{"formula": "Mg2Ag4Zn", "sg": "Cmmm", "xc": "r2SCAN", "maximum ρλ over the transport axes [×10⁻¹⁶ Ω m²]": 14.5}
{"formula": "CaLaY2In4", "sg": "No. 166", "xc": "r2SCAN", "maximum ρλ over the transport axes [×10⁻¹⁶ Ω m²]": 26.2}
{"formula": "Pd8Al2Sb", "sg": "No. 44", "xc": "r2SCAN", "maximum ρλ over the transport axes [×10⁻¹⁶ Ω m²]": 14.6}
{"formula": "Rb2Ag2VTe4", "sg": "No. 21", "xc": "r²SCAN+rVV10", "maximum ρλ over the transport axes [×10⁻¹⁶ Ω m²]": 317, "current spin polarization [%]": 100}
{"formula": "Ba3CaSb2O6", "sg": "No. 164", "xc": "r2SCAN", "maximum ρλ over the transport axes [×10⁻¹⁶ Ω m²]": 291}
{"formula": "Sr3Ni2Sn4", "sg": "No. 12", "xc": "r2SCAN", "maximum ρλ over the transport axes [×10⁻¹⁶ Ω m²]": 43.4}
{"formula": "ScPt", "sg": "No. 62", "xc": "r2SCAN", "maximum ρλ over the transport axes [×10⁻¹⁶ Ω m²]": 25.0}
{"formula": "VCrGaN", "sg": "No. 164", "xc": "r2SCAN", "maximum ρλ over the transport axes [×10⁻¹⁶ Ω m²]": 52.2}
{"formula": "VCrNiIr", "sg": "No. 47", "xc": "r2SCAN", "maximum ρλ over the transport axes [×10⁻¹⁶ Ω m²]": 9.45, "current spin polarization [%]": -14}
{"formula": "Zr4Ni3Ir", "sg": "Pmm2", "xc": "r2SCAN", "maximum ρλ over the transport axes [×10⁻¹⁶ Ω m²]": 19.5}
{"formula": "Y2Au5Ga3", "sg": "No. 36", "xc": "r2SCAN", "maximum ρλ over the transport axes [×10⁻¹⁶ Ω m²]": 41.5}
{"formula": "Ti3V2Ga3", "sg": "No. 71", "xc": "r2SCAN", "maximum ρλ over the transport axes [×10⁻¹⁶ Ω m²]": 69.6}
{"formula": "TiCoSi", "sg": "No. 189", "xc": "r2SCAN", "maximum ρλ over the transport axes [×10⁻¹⁶ Ω m²]": 219}
{"formula": "SrCa3Zn4", "sg": "No. 123", "xc": "r2SCAN", "maximum ρλ over the transport axes [×10⁻¹⁶ Ω m²]": 12.3}
{"formula": "Ti4CrAl3", "sg": "No. 123", "xc": "r2SCAN", "maximum ρλ over the transport axes [×10⁻¹⁶ Ω m²]": 84.4, "current spin polarization [%]": 33}
{"formula": "La2RuPd", "sg": "No. 123", "xc": "r2SCAN", "maximum ρλ over the transport axes [×10⁻¹⁶ Ω m²]": 31.4}
{"formula": "Sc3Zr3PdTe2", "sg": "P-62m", "xc": "r2SCAN", "maximum ρλ over the transport axes [×10⁻¹⁶ Ω m²]": 83.1}
{"formula": "SrCo2Ga9", "sg": "No. 191", "xc": "r2SCAN", "maximum ρλ over the transport axes [×10⁻¹⁶ Ω m²]": 37.8}
{"formula": "ScAl3Ge3", "sg": "R-3", "xc": "r2SCAN", "maximum ρλ over the transport axes [×10⁻¹⁶ Ω m²]": 84.8}
{"formula": "Ni9Zn2Sb", "sg": "P4/mmm", "xc": "r2SCAN", "maximum ρλ over the transport axes [×10⁻¹⁶ Ω m²]": 33.9}
{"formula": "Pd2Au2Zn3", "sg": "No. 12", "xc": "r2SCAN", "maximum ρλ over the transport axes [×10⁻¹⁶ Ω m²]": 15.0}
{"formula": "HfZr3Ni2", "sg": "No. 99", "xc": "r2SCAN", "maximum ρλ over the transport axes [×10⁻¹⁶ Ω m²]": 15.1}
{"formula": "Mg3Cu4Al2", "sg": "No. 12", "xc": "r2SCAN", "maximum ρλ over the transport axes [×10⁻¹⁶ Ω m²]": 17.8}
{"formula": "Li5RuO6", "sg": "No. 12", "xc": "r2SCAN", "maximum ρλ over the transport axes [×10⁻¹⁶ Ω m²]": 60.3, "current spin polarization [%]": 100}